Simulation summary

1. reactant complex of the gas-phase oxygen transfer Ru(cymene) + N2O → RuO(cymene) + N2, triplet; cymene: p-cymene: ωB97X-D3(BJ) Ru···N separation in the additional bonding contact between the reactants 2.21 angstrom, Mayer bond order of the additional Ru–N bond between the two reactants 0.42, Hirshfeld fragment charge (first reactant) 0.39 e, total spin population on the atoms of the first reactant 1.03